Computed values

Q: What does PBEsol give for the Ga_Cd defect (site 2 of 2) in BeCd₃S₄ (space group I-42m) (on 1 of 12 sublattice sites)?
A: The calculated widest gap near the Fermi level is 1.534 eV and the calculated gap between filled and empty levels is 0.000 eV.

Q: What does PBEsol give for the Sb_Mn defect in Cs₂MnCl₄ (space group C2/m) (on 1 of 4 sublattice sites)?
A: The calculated widest gap near the Fermi level is 0.752 eV and the calculated gap between filled and empty levels is 0.000 eV.